First-principles data

crystal; space group; case; method; remark; result
SrPdAl3; I4mm; -; DFT-HSE06; -; density of states within about 0.2 eV of the Fermi level 0.372 states/eV per atom
MgAg2Cu; I-4m2; -; DFT-HSE06; -; "density of states within about 0.2 eV of the Fermi level 0.246 states/eV per atom; mean Fermi velocity 14.66 10⁵ m/s"
SrAu2AgAl2; P-3m1; -; r²SCAN+rVV10; -; density of states within about 0.2 eV of the Fermi level 0.324 states/eV per atom
In3Se4; R-3m; -; DFT (LDA); -; density of states within about 0.2 eV of the Fermi level 0.165 states/eV per atom
Ta4NbC4; I4/m; -; r²SCAN+SOC; -; density of states within about 0.2 eV of the Fermi level 0.325 states/eV per atom
CuAl8; I4/mmm; (110) surface plane, film thickness 11.9 Å; DFT (LDA); -; density of states within about 0.2 eV of the Fermi level 0.375 states/eV per atom
Fe5Pt2PdNi2; Pmmm; (110) surface plane, film thickness 6.4 Å; HSE12s; doubtful: the cells may be in different spin or electronic states, so their differences needn't come from the stated change; "density of states within about 0.2 eV of the Fermi level 0.331 states/eV per atom; spin polarisation near the Fermi level -9.85 %; largest spin moment on one atom 3.635 μB"
YScGa; Pnma; (100) surface, 7.6 Å film; DFT-PBEsol; -; density of states within about 0.2 eV of the Fermi level 1.053 states/eV per atom
TaNi; P4/nmm; (001) surface plane, film thickness 5.8 Å; DFT-r2SCAN; -; density of states within about 0.2 eV of the Fermi level 1.477 states/eV per atom
Nb2WCrC2; P4mm; (110) surface plane, film thickness 11.1 Å; DFT (LDA); -; density of states within about 0.2 eV of the Fermi level 0.660 states/eV per atom
Y4CN; Imma; (110) surface plane, film thickness 5.0 Å; DFT-HSE06; -; density of states within about 0.2 eV of the Fermi level 0.514 states/eV per atom
TiIrCoSi; F-43m; (110) surface plane, film thickness 4.2 Å; DFT (LDA); not the ground state; "density of states within about 0.2 eV of the Fermi level 0.946 states/eV per atom; largest spin moment on one atom 0.000 μB"
BaAuAl2Ge; I4mm; (100) surface plane, film thickness 13.3 Å; DFT-r2SCAN; -; density of states within about 0.2 eV of the Fermi level 0.428 states/eV per atom
SrYO; C2/m; (110) surface plane, film thickness 7.8 Å; DFT-r2SCAN; -; density of states within about 0.2 eV of the Fermi level 0.771 states/eV per atom
Mg2PdBi; P4/mmm; -; MS-PBEl; -; density of states within about 0.2 eV of the Fermi level 0.385 states/eV per atom
VPd; P4/nmm; (001) surface plane, film thickness 11.9 Å; BEEF-vdW; doubtful; density of states within about 0.2 eV of the Fermi level 1.419 states/eV per atom
Mn2IrSi; F-43m; -; DFT (LDA); -; "density of states within about 0.2 eV of the Fermi level 0.704 states/eV per atom; mean Fermi velocity 2.165 10⁵ m/s; spin polarisation near the Fermi level 92.08 %; largest spin moment on one atom 2.684 μB"
La2I5; P2_1/m; (001) surface plane, film thickness 14.7 Å; DFT-PBEsol; -; density of states within about 0.2 eV of the Fermi level 0.546 states/eV per atom
LaIrAl3; I4mm; (100) surface, 8.6 Å film; DFT-PBEsol; doubtful; density of states within about 0.2 eV of the Fermi level 0.645 states/eV per atom
MnCo8; I4/mmm; -; DFT-HSE06; -; "density of states within about 0.2 eV of the Fermi level 0.409 states/eV per atom; spin polarisation near the Fermi level -52.83 %; largest spin moment on one atom 3.865 μB"
B1 AmP; -; (110) surface plane, film thickness 6.0 Å; DFT-PBEsol; -; "density of states within about 0.2 eV of the Fermi level 1.450 states/eV per atom; spin polarisation near the Fermi level 80.69 %; largest spin moment on one atom 6.004 μB"
V2AuS4; Imm2; (110) surface plane, film thickness 9.2 Å; r²SCAN+SOC; -; density of states within about 0.2 eV of the Fermi level 0.356 states/eV per atom
MoNi3; P6_3/mmc; -; DFT-r2SCAN; -; density of states within about 0.2 eV of the Fermi level 0.966 states/eV per atom
Y8Al; I4/mmm; (110) surface plane, film thickness 22.1 Å; rMS-RPBEl; -; density of states within about 0.2 eV of the Fermi level 1.754 states/eV per atom